Computed values

Task: estimate the r²SCAN result for Cl on O's site next to N on O's site in α-Al2O3 (R-3c) (charge 0, atom: Al with 4 O at 1.78 to 2.10 Å, 1 N at 1.90 Å and 1 Cl at 2.28 Å, 1.9 Å from the defect).
Answer: net Bader charge on Al in the ground state 2.48 e and Al Bader charge variation ΔQ with respect to the perfect lattice -0.03 e